According to HSE06 ΔSCF on r2SCAN geometries, an In atom (neighbours O at 2.04, 2.07, 2.08, 2.19 and 2.27 Å; nearest metal Ga at 2.92 Å; 2.31 Å from the defect) at an O vacancy (charge +2; the missing O was bonded to 2 In and 1 Ga; nearest metals In at 2.3 Å, Ga at 2.9 Å, In at 3.0 Å, Ga at 3.7 Å and Ga at 3.8 Å) in InGaZnO4 in the amorphous state (remark: not checked against measurements; a learned potential made the glass; without the cell's charged background, about 0.2 eV higher per unit of positive charge) has a core-level In 3d binding-energy shift (relative to its element's mean in the defect-free film) of 0.09 eV.